Calculated properties

ThPbI<sub>6</sub> (P-31c) by r2SCAN => calculated widest DOS gap near the Fermi level E<sub>F</sub> 2.739 eV, calculated occupied-unoccupied gap 2.739 eV
high-pressure clinoenstatite (magnesium metasilicate), Fe substitutional on Si (Fe<sub>Si</sub>), 12.5% Fe by PBEsol+SOC => calculated occupied-unoccupied gap 0.631 eV
tau4-FeAl<sub>3</sub>Si<sub>2</sub> (Pbcn), Bi substitutional on Si (Bi<sub>Si</sub>), 1 in 8 by BLYP (remark: doubtful: it includes the strain energy of another functional's geometry) => substitution energy E<sub>sub</sub> 1.5 eV
KAg2PSe4 (I-42m), Sb substituting for P, 1 in 4 by r2SCAN => unit cell dimension a 7.015 angstrom, c-axis length 8.714 angstrom, average distance from the dopant site to its 4 nearest neighbors 2.489 angstrom, lattice volume change on a per-atom basis 2.786 %